Li4CaSeS2 [R-3m], temperature: 300, bands: hse06, carriers: holes, doping: 19 by r2SCAN's bands fitted to HSE06's (with spin-orbit coupling) -> SOC-included HSE06 gap of the input bands 3.80 eV
Li3UO4 [I4/mmm] by r2SCAN+U -> ρ 6.41 g/cm³, energy relative to competing phases -37 meV/atom
GaHfS4Cl [Pmmn] by r2SCAN+rVV10 -> conduction-band density of states effective mass 1.14 m₀, electron effective mass in the lightest direction 0.22 m₀, energy of the next band above the CBM at the same k-point, relative to the CBM 0.22 eV, DOS effective mass md* for holes 2.12 m₀, minimum eigenvalue of the hole effective-mass tensor 0.30 m₀, VB1–VB2 splitting at the VBM 0.27 eV
La17Sc15O48 [P-1] by r2SCAN, of the electrons alone, at long wavelengths -> Δn 0.044
Nb3In [Pm-3n] by DFT-r2SCAN -> ΔEf -0.1 eV/atom
ScAu4 [I4/m] by DFT-r2SCAN -> ρ 15.63 g/cm³, energy relative to competing phases -37 meV/atom, electronic DOS g(EF) 0.28 per eV per atom
Ti2O3(OH)2·2H2O [Fmm2] by r2SCAN+rVV10 -> total magnetic moment per atom 0.0 μB per atom
alpha-Li3AlF6 by DFT-r2SCAN -> ΔEf -3.5 eV/atom; vs expt.: formation enthalpy -3383.6 kJ/mol (298 K)